First-principles data

a-SiO$_2$ slab with 4.1 surface OH per nm², Mo(CO)6 adsorbed on a full inhibitor layer of butyltrihydroxysilane (bound by Si(nBu)(OH)3 + H* → SiC4H11O2* + H2O; 2.8 per nm²), less one molecule per cell,, 1.45 nm² cell by transition-state theory on optB88-vdW//r2SCAN+rVV10 (remark: not checked against measurements; one patch of a glass that a learned potential made; the slab has a lower form; with estimated vibrations) => Arrhenius activation energy of molecular desorption (250 °C) 0.93 eV, log10 of the rate constant of molecular desorption in s⁻¹ (150 °C) 5.3, log10 of the rate constant of molecular desorption in s⁻¹ (250 °C) 7.4, log10 of the rate constant of molecular desorption in s⁻¹ (350 °C) 8.9
non-crystalline Si$_3$N$_4$ with 4.3 surface NH$_2$ and 4.3 surface NH per square nanometer, pyridine adsorbed, 1.16 nm² cell by transition-state theory on ωB97M-V//r2SCAN+rVV10 (remark: not checked against measurements; one patch of a glass that a learned potential made; the slab has a lower form) => Arrhenius activation energy of molecular desorption (250 °C) 0.60 eV, log10 of the rate constant of molecular desorption in s⁻¹ (150 °C) 9.8, log10 of the rate constant of molecular desorption in s⁻¹ (250 °C) 11.2, log10 of the rate constant of molecular desorption in s⁻¹ (350 °C) 12.1, log10 of the rate constant of molecular desorption in s⁻¹ (450 °C) 12.8